First-principles data

With PET-OMAD-S (machine-learned potential), we obtain for Hg₆S₂SeTe₃ in #47 an E_f of -0.03 eV per atom.

With hybrid DFT (HSE06), we obtain for Cu₃MnTe₄ in #215 (remark: doubtful: it includes the strain energy of another functional's geometry) an E_f of -0.16 eV per atom.

With DFT (LDA), we obtain for Pt₂ReSSe₅ in #156 an E_f of -0.27 eV per atom.

Calculations on I₄In₃K in #65 with SevenNet-0 (machine-learned potential) yield an E_f of -0.84 eV per atom.

Calculations on S₂SbSnY₄ in #10 with WC (remark: doubtful: it includes the strain energy of another functional's geometry) yield an E_f of -1.52 eV per atom.

With hybrid DFT (HSE06), we obtain for BiTiZr in #129 an E_f of -0.19 eV per atom.

With DFT (r2SCAN), we obtain for cubic double perovskite Ba₂BiO₆Ta an E_f of -2.79 eV per atom.

With hybrid DFT (HSE06), we obtain for Pd₂Sn₂Sr in #129 an E_f of -0.83 eV per atom.

Calculations on AgAu₂In₂Pd in #160 with DFT (r2SCAN) yield an E_f of -0.17 eV per atom.

With hybrid DFT (HSE06), we obtain for Cu₂In₂NiPdZr₂ in #115 (remark: doubtful: it includes the strain energy of another functional's geometry) an E_f of -0.52 eV per atom.

With r2SCAN+rVV10, we obtain for Li3MgO in Pm-3m an E_f of -0.80 eV per atom.

Calculations on Fe₂Ge₂LaTi in #164 with BLYP (remark: doubtful: it includes the strain energy of another functional's geometry) yield an E_f of -0.48 eV per atom.